Calculated properties

r2SCAN+rVV10 predicts that polar orthorhombic (Pca21) ZrO2 with La on 12.5% of the cation sites and compensating vacancies on 3.12% of the O sites ((001) film at 0% biaxial strain, one quasi-random Zr28La4O62 cell, uniform polarization reversal through the tetragonal structure) (remark: not checked against measurements; the polar phase is strongly distorted; the tetragonal structure is distorted; the reversed state isn't stable) has a barrier to reach the tetragonal phase of 7.5 meV per formula unit.
r2SCAN+rVV10 predicts that Pca2₁ ZrO$_{2}$ with 6.25% Sr on cation sites, compensated by vacancies on 3.12% of O sites (Zr$_{30}$Sr$_{2}$O$_{62}$ SQS (one configuration), (111) film strained biaxially by -2%, collective polarization reversal, o-t-o path) (remark: not checked against measurements; the tetragonal structure is distorted; the reversed state isn't stable) has a barrier to reach the tetragonal phase of 18.4 meV per formula unit.